| Compound | Symmetry | System | Method | ΔHf [eV per atom] | experiment |
|---|---|---|---|---|---|
| Cd2 In1 Na1 S4 | Cm | - | r²SCAN+rVV10 | -0.88 | - |
| As1 Rh1 Se1 | P213 | - | DFT (r2SCAN) | -0.66 | - |
| K2IrH6 | Fm-3m | - | DFT (r2SCAN) | -0.23 | - |
| KBa2LaS4 | Cmmm | - | r²SCAN+rVV10 | -2.32 | - |
| Ag1 Cs2 F6 Sc1 | Fm-3m | - | PBE0 | -3.11 | - |
| F1 O1 V1 | Pnma | - | DFT (r2SCAN) | -2.94 | - |
| V2B3 | Cmcm | no spin | DFT (r2SCAN) | -0.85 | V2B3 (Cmcm): formation enthalpy = -345.18 kJ/mol (298 K) |
| O1 Ti3 | P6/mmm | - | DFT (PBEsol) | -1.44 | - |
| Ag1 As1 Sr1 | P63/mmc | - | DFT (r2SCAN) | -0.92 | - |
| B1 F6 H2 K1 | C2/c | - | r²SCAN+rVV10 | -2.62 | - |
| Cr2OCl2 | C2/m | - | r²SCAN+rVV10 | -1.51 | - |
| Ni1 Pt1 Ta1 Te2 | Pnma | - | r²SCAN+rVV10 | -0.43 | - |
| Cs2ThO3 | P63/mcm | - | r²SCAN+rVV10 | -2.65 | - |
| Mn1 O2 | Pa-3 | - | DFT (r2SCAN) | -1.84 | Mn1 O2 (pyrolusite, β, P42/mnm): formation enthalpy = -520.03 kJ/mol |
| RbCrCl3 | Cmcm | - | hybrid DFT (HSE06) | -1.74 | - |
| Cs1 I6 Rb1 Tc2 | Fm-3m | - | DFT (r2SCAN) | -0.65 | - |
| O3 U1 | P4/mbm | - | DFT (r2SCAN) | -3.23 | O3 U1 (γ): formation enthalpy = -1223.8 kJ/mol (298.15 K) |
| Nb5 Pt1 Rh2 | Pmm2 | - | DFT (PBE) | -0.38 | - |
| Al1 F6 Fe1 | Imma | - | r²SCAN+U | -3.23 | - |
| Co1 Ir5 Os1 Re1 | P4/nmm | - | DFT (r2SCAN) | -0.04 | - |
| 1T-PdSe2 | - | - | r²SCAN+rVV10 | -0.32 | - |
| FrSb3F10 | Cm | - | r²SCAN+rVV10 | -2.60 | - |
| Cs3 I9 Mo2 | P-3m1 | - | r²SCAN+rVV10 | -0.97 | - |
| HfB | Cmcm | - | DFT (PBE) | -0.71 | HfB (phase not stated): formation enthalpy = -47 kcal/mol (298 K) |
| Gd4Ag15In5 | P3m1 | - | DFT (r2SCAN) | -0.21 | - |
| RbScMo2O8 | P-3m1 | - | DFT (r2SCAN) | -2.58 | - |
| Heusler Pd2HfAl | Fm-3m | - | DFT (PBE) | -0.81 | - |
| Mn4 O12 Pb1 Sr3 | Im-3m | - | r²SCAN+U | -2.27 | - |
| F7 Rb1 Y2 | Cmmm | - | hybrid DFT (HSE06) | -4.07 | - |
| O3 Rb1 | P21 | - | DFT (r2SCAN) | -0.66 | - |
| Ba2 Hg1 Tl3 | P3m1 | - | DFT (r2SCAN) | -0.51 | - |
| LiCa2Zn | Amm2 | - | DFT (r2SCAN) | -0.10 | - |